Simulation summary

amorphous In-Zn oxide (In:Zn = 5:1), O atom (bonded to 3 In; 3.20 Å from the defect) at an O vacancy (charge 0; the missing O was bonded to 4 In; nearest metals In at 2.1 Å, In at 2.2 Å, In at 2.6 Å, In at 2.7 Å and Zn at 3.3 Å) | LAK on r2SCAN geometries (remark: such values missed their lab check; a learned potential made the glass; the structure isn't a minimum in HSE06) | quadrupole coupling C_Q of ¹⁷O 5.39 MHz
CaPtCd in Pnma, structure optimized with r2SCAN, axes chosen so that c > a > b | r2SCAN+SOC + Boltzmann transport with a constant mean free path (remark: the same calculation in r2SCAN missed its lab check) | ordinary weak-field Hall coefficient at 295 K (negative if electron-like) (field along a) 0.065 ×10⁻¹⁰ m³/C | ordinary weak-field Hall coefficient at 295 K (negative if electron-like) (field along b) -3.40 ×10⁻¹⁰ m³/C | ordinary weak-field Hall coefficient at 295 K (negative if electron-like) (field along c) -0.017 ×10⁻¹⁰ m³/C | ordinary weak-field Hall coefficient at 295 K (negative if electron-like) (averaged over directions) -1.12 ×10⁻¹⁰ m³/C